{"compound": "V5Ru6Si", "space_group": "Cmmm", "method": "MACE-MPA-0 (machine-learned potential)", "remark": "without LO-TO splitting", "highest zone-center phonon frequency [cm⁻¹]": 355}
{"compound": "ordered In₀.₆Al₀.₄P", "space_group": "Cm", "method": "GGA-PBEsol", "remark": "without LO-TO splitting", "highest zone-center phonon frequency [cm⁻¹]": 423}
{"compound": "yttrium copper phosphide YCuP", "space_group": "P6̄m2", "method": "GGA-PBEsol", "remark": "without LO-TO splitting", "highest zone-center phonon frequency [cm⁻¹]": 363}
{"compound": "lanthanum gold sulfide LaAuS₂", "space_group": "C2/m", "method": "GGA-PBEsol", "remark": "without LO-TO splitting", "highest zone-center phonon frequency [cm⁻¹]": 378}